Simulation summary

Formula	Symmetry	Case	Theory	Remark	out-of-plane strain ε_⊥ for the (110) orientation [%]
stannite Cu2ZnGeTe4	-	-0.5% isotropic strain within the (110) plane	r2SCAN	-	0.380
La2CuAu3Sn4	P-4m2	-1.6% isotropic strain within the (110) plane	r2SCAN	-	1.766
Nb3Ni4	I4/mmm	+1.5% isotropic strain within the (110) plane	r2SCAN	-	-1.249
Ti3Cu	Pm-3m	+0.5% biaxial strain in the (110) plane	PBEsol	doubtful	-0.745
Sr2HfNiO6	P4/mmm	-1.5% isotropic strain within the (110) plane	r2SCAN	-	1.093
Pt8Sn	I4/mmm	+1.6% biaxial strain in the (110) plane	r2SCAN	-	-2.306
MgPd4Ag4	I4/mmm	+1.5% isotropic strain within the (110) plane	r2SCAN	-	-2.154
PbGe3	P-4m2	+0.5% isotropic strain within the (110) plane	r2SCAN	-	-0.446
Co5Pd	P4/mmm	-1.5% biaxial strain in the (110) plane	PBEsol	-	1.724
Zr2Pt2GaBi	I-42d	-1% biaxial strain in the (110) plane	HSE06	-	0.818
tetragonal potassium metaniobate	-	+1% isotropic strain within the (110) plane	HSE06	-	-0.586
ordered PbS0.4Se0.2Te0.4	I4mm	+2.4% isotropic strain within the (110) plane	r2SCAN	-	-0.611
UPd5Al2	I4/mmm	+2.25% isotropic strain within the (110) plane	PBEsol	-	-2.274
Nb2Co3Al	P4/mmm	+4.5% biaxial strain in the (110) plane	r2SCAN	-	-5.138
Hf2Ge	I4/mcm	-1.6% biaxial strain in the (110) plane	r2SCAN	-	1.054
stannite CZGeSe	-	+0.75% isotropic strain within the (110) plane	r2SCAN	-	-0.562
C24H20Si	P-42_1c	+0.5% isotropic strain within the (110) plane	HSE06+D3	-	-1.317
ordered Sn0.2Ge0.8Se0.6Te0.4	I4mm	-1% isotropic strain within the (110) plane	r2SCAN	-	0.058
Sc5In4Ge	P4/mmm	-1.5% biaxial strain in the (110) plane	r2SCAN	-	1.147
PuPd2Si2	I4/mmm	+0.8% isotropic strain within the (110) plane	PBEsol	-	-1.072
Tl2AsBi	I-42d	+2.4% isotropic strain within the (110) plane	r2SCAN	-	-1.930
CoNiIn12	I4/mmm	+0.75% isotropic strain within the (110) plane	r2SCAN	-	-0.601
rutile TaO2	P42/mnm	-3.6% biaxial strain in the (110) plane	r2SCAN	-	1.239
Pd5Ag2As	I4/mmm	-2.25% isotropic strain within the (110) plane	r2SCAN	-	4.253
Y2O2Te	I4/mmm	+1% biaxial strain in the (110) plane	r2SCAN	-	-0.505
Cu2SiSe4	I-42m	+0.8% biaxial strain in the (110) plane	r2SCAN	-	-0.811
σ-Ta2Al	P42/mnm	+1.2% biaxial strain in the (110) plane	r2SCAN	-	-0.809
TaPd7	I4/mmm	+3% isotropic strain within the (110) plane	r2SCAN	-	-2.118
D022 NbPd3	I4/mmm	-1.5% isotropic strain within the (110) plane	r2SCAN	-	1.332
PbGeTe6	P4/mmm	+1.6% isotropic strain within the (110) plane	r2SCAN	-	-2.013
MgY2Ni4Si3	P-4m2	+1.5% isotropic strain within the (110) plane	r2SCAN	-	-1.388
FePd4Ni4	I4/mmm	-3% isotropic strain within the (110) plane	r2SCAN	-	3.693